Computed values

crystal	case	theory	remark	change in adsorption energy from the clean surface (positive if weaker) [eV]
NH₂ adsorbed on Ru(0001) precovered with 1.9 Me-amd per nm²	1.59 nm² cell, Me-amd: N,N'-dimethylacetamidinate	rev-vdW-DF2	this method missed its lab check on clean surfaces; the clean surface's cell may differ in width	0.22